With r2SCAN, we obtain for Sc2Ge (P4/nmm) a shortest Sc–Ge bond length of 2.80 angstrom and a Sc–Sc nearest-neighbor distance of 2.88 angstrom.
With r2SCAN, we obtain for La6Ir2O (P2_1/c) an unscreened plasma frequency of 1.63 eV, a square root of the mean-square Fermi velocity of 2.06 ×10⁵ m/s, a ρ·λ of 41.0 ×10⁻¹⁶ Ω m², a ħω_p,min of 1.49 eV, a maximum plasma frequency of 1.76 eV and a ρ_0λ along the best axis of 37.0 ×10⁻¹⁶ Ω m².